First-principles data

NaBaTiBiO6 (space group F-43m) | r2SCAN0 | theoretical band gap 3.18 eV
GeSi3 (space group P-4m2) | GFN1-xTB (tight binding) (remark: doubtful: the gap is so narrow that the bands may be crossed or inverted) | theoretical band gap 0.14 eV